Computed values

compound  symmetry  method  result
orthorhombic RuHoB₂  Pnma  r²SCAN  density 9.74 g cm⁻³; energy relative to competing phases -7 meV atom⁻¹; electronic density of states at the Fermi level N(EF) 0.61 per eV per atom
GeNBr  Pca21  r²SCAN  density 4.23 g cm⁻³; energy relative to competing phases -7 meV atom⁻¹